Simulation summary

According to HISS, a Si vacancy with added 3 H near the interface of SiO2 on the polar faces of 4H-SiC (3.2 Å deep in 4H-SiC, interface 1, Si-face (0001) 4H-SiC/SiO2) (remark: one site in one model; the defect moves or rebonds away from this site; not checked against measurements) has a passivation energy (negative if exothermic) relative to molecular H2, for E_F at the 4H-SiC mid-gap of -5.50 eV.